Calculated properties

amorphous oxide of Ga and Zn in the atomic ratio 1:5, O atom (of a hydroxyl; neighbours Zn at 1.99 Å (which has 4 O), Zn at 2.09 Å (4 O), Zn at 2.10 Å (4 O); H at 0.968 Å; 0.97 Å from the defect) at interstitial H (charge +1; as a hydroxyl; nearest metals Zn at 2.4 Å, Zn at 2.6 Å, Zn at 2.6 Å, Zn at 3.0 Å and Ga at 3.0 Å)
functional: LAK on r2SCAN geometries
remark: such values missed their lab check; a learned potential made the glass
oxygen-17 quadrupolar coupling C_Q: -6.97 MHz
EFG tensor asymmetry: 0.12

gaseous MoCp(NO), name: (cyclopentadienyl)(nitrosyl)molybdenum
functional: binary-encounter-Bethe (BEB) theory on Hartree-Fock orbitals with an ωB97M-V threshold
remark: not checked against measurements; its ionization threshold is unsure; Hartree-Fock's electronic state may differ from DFT's; a ground state's spin is unsure; spin-contaminated
total electron impact ionisation cross-section at 50 eV: 16.9 Å²
total electron impact ionisation cross-section at 70 eV: 18.0 Å²
total electron impact ionisation cross-section at 100 eV: 17.8 Å²
total electron impact ionisation cross-section at 200 eV: 14.5 Å²
total electron impact ionisation cross-section at 500 eV: 8.66 Å²
total electron impact ionisation cross-section at 1000 eV: 5.29 Å²

clean strained Si(001)-(2×1), ε<sub>∥</sub> = −3.0%, reaction SiH2Cl2(g) → SiHCl2* + H* (dissociative adsorption) at the two atoms of one dimer (bare Si and bare Si), 2.22 nm² cell
functional: r2SCAN+rVV10
remark: not checked against measurements
E<sub>ads</sub> before reaction (negative = bound): -0.46 eV
energy of the product relative to the separated reactants: -2.33 eV

cleavage of the ZrCl–Br bond in gas-phase ZrClBr
functional: B2GP-PLYP-D3(BJ)//ωB97X-D3(BJ)
remark: not checked against measurements; a ground state's spin is unsure
bond dissociation energy D_0: 4.83 eV

wz-AlN:Sr,Zr with 8.33% Sr and 8.33% Zr as percentages of all cation sites, stress-free, one quasi-random Al40Sr4Zr4N48 cell
functional: DFT-HSE06
remark: not checked against measurements
lattice constant a: 3.220 Å
unit-cell edge c: 5.086 Å

gas-phase ion-pair formation e⁻ + ZnEtF → ZnEt⁺ + F⁻ + e⁻
functional: r2SCAN-D4//ωB97X-D3(BJ)
remark: not checked against measurements
thermochemical threshold at 0 K: 9.24 eV

CH<sub>3</sub>CHCHC(CH<sub>3</sub>)O adsorbate on Mo(110)
functional: optB88-vdW//rev-vdW-DF2
remark: the same calculation in rev-vdW-DF2 missed its lab check on binding energies
adsorption Gibbs free energy ΔG<sub>ads</sub>(T, p) at T = 200 °C and p = 10 Pa, harmonic approximation: -1.52 eV
adsorption Gibbs free energy ΔG<sub>ads</sub>(T, p) at T = 300 °C and p = 10 Pa, harmonic approximation: -1.21 eV
adsorption Gibbs free energy ΔG<sub>ads</sub>(T, p) at T = 400 °C and p = 10 Pa, harmonic approximation: -0.89 eV

the reaction CH3CH(CH3)NCH2* → CH3CH(CH3)NCH* + H* on Al/Ni-terminated NiAl(110)
functional: RPBE//rev-vdW-DF2
activation energy from the adsorbed reactant: 0.50 eV
apparent activation barrier, referenced to the gas-phase reactant: 0.50 eV

rutile TiO2 with 2 La for Ti and 1 O vacancy in 8 formula units, lowest arrangement found, (110) film at +2% biaxial strain, space group P1, the ideal rutile cell's axes a ≤ b
functional: r2SCAN+rVV10
remark: not checked against measurements; the rutile cell is partly reconstructed; for one orientation of the dopants
a: 4.978 Å
b: 5.013 Å
cell parameter along the c axis: 3.178 Å
unit-cell volume per formula unit (V/Z): 38.94 Å3
maximum angular distortion of the unit cell from 90°: 9.3 deg

hydrolysis of the Si–O bond in the SiO<sub>2</sub> cluster model Si(OSiH<sub>3</sub>)<sub>3</sub>-OSiH<sub>3</sub> by H2O in aqueous solution, 3 further explicit waters, in pure water, associative path
functional: ωB97M-V/C-PCM//B3LYP-D4
remark: this method missed its lab check
effective activation Gibbs energy at 25 °C (maximum rise above the lowest preceding minimum, reactants included): 97.5 kJ/mol
log10 of the reaction rate per bond in 1/s from the Eyring equation for pure water at 25 °C: -4.3

an isolated pair of neutral O and Os atoms, lowest electronic state found, relative to the separate atoms
functional: scalar-relativistic r2SCAN
remark: not checked against measurements; lacks spin-orbit coupling, which matters here
interaction energy at a separation of 0.8 Å: 145.6 eV
interaction energy at a separation of 0.9 Å: 80.06 eV
interaction energy at a separation of 1 Å: 42.83 eV
interaction energy at a separation of 1.1 Å: 21.03 eV
interaction energy at a separation of 1.2 Å: 8.207 eV
interaction energy at a separation of 1.3 Å: 0.883 eV

bare NiSi(010), in the setting Pnma, whose b is the shortest axis, N atom (bonded to 2 N, and to Si of the surface) of intact adsorbed benzotriazole, coverage 0.89 per nm²
functional: r2SCAN ΔSCF on r2SCAN+rVV10 geometries
remark: its lab check passed, but had no case like this; the thin slab distorts; the surface is metastable, as it has a lower form
N 1s binding energy (referenced to the Fermi level, calibrated to one measured line): 399.46 eV

amorphous indium gallium zinc oxide with an atomic ratio of In:Ga:Zn = 3:1:1, O atom (bonded to 1 In, 1 Ga and 1 Zn; 2.43 Å from the defect) at interstitial H (charge -1; as a hydroxyl; nearest metals Zn at 2.3 Å, Zn at 2.5 Å, In at 2.5 Å, In at 2.8 Å and Ga at 3.0 Å)
functional: LAK on r2SCAN geometries
remark: such values missed their lab check; a learned potential made the glass; metals trap two of the electrons, and in HSE06 such forms are almost never as stable as charge +1; includes a lasting rearrangement of the glass
oxygen-17 quadrupolar coupling C_Q: -3.56 MHz

Si<sub>3</sub>N<sub>4</sub>(0001) (β phase, NH<sub>2</sub>: 6.0 nm⁻², NH: 6.0 nm⁻²), Si atom (bonded to 2 H and 2 I, and to N of the surface) of intact adsorbed SiH2I2, coverage 0.67 per nm²
functional: HSE06 ΔSCF on r2SCAN+rVV10 geometries
remark: its lab check passed, but had no case like this
Si 2p3/2 binding energy (referenced to the vacuum level of the adsorbate-free surface, calibrated to one measured line): 105.32 eV
Si 2p3/2 relative binding energy (substrate line set to zero): 0.64 eV

HfO<sub>2</sub>-on-SiO<sub>2</sub> double layer on Si(110), Si dangling bond (backed by three Si, a centre of the Pb family) near the interface, 0.8 Å into the Si from interface 1, the upper (110) face of Si against SiO2
functional: DFT-HSE06
remark: one site in one model
total spin magnetization in charge state -1: 0.00 Bohr magnetons
shortest bond distance from the Si atom, to a neighboring Si, charge state -1: 2.334 Å
IAO partial charge on Si (charge state -1): -0.34 e

HfZrO<sub>4</sub> [Pc], hafnium–oxygen divacancy (VHf–VO), polar orthorhombic phase, Hf and Zr in alternate (001) planes, charge -2, on the O site with 2 Hf at 2.04 to 2.13 Å and 1 Zr at 2.17 Å, atom: Zr with 6 O at 2.00 to 2.19 Å, 2.3 Å from the defect
functional: PBEsol ΔSCF on r2SCAN geometries
remark: such values missed their lab check, which had only other elements
Zr 3d core-level binding energy shift from the defect-free crystal: -0.14 eV